First-principles data

## Zn₆CdMgSe₈ in P4̄m2, #115, neutral zinc vacancy (site 1 of 2), 32-atom cell
HSE06 results
remark: doubtful: a hybrid seldom loses a moment, so this one has probably kept a false state from its start
theoretical maximum bandgap in the neighbourhood of the Fermi energy: 2.256 eV
theoretical occupied-unoccupied gap: 0.000 eV
total magnetization of the cell: 0.059 μ_B
max. atomic spin moment ms: 0.021 μ_B

## AcOBr in P4/nmm, #129, selenium dopant on a bromine site, 25% Se
PBEsol+SOC results
remark: doubtful: the moment doesn't fit the electron count, so bands are partly filled on this k-mesh
total magnetization of the cell: 0.868 μ_B
max. atomic spin moment ms: 0.350 μ_B
largest orbital moment magnitude on any atom: 0.034 μ_B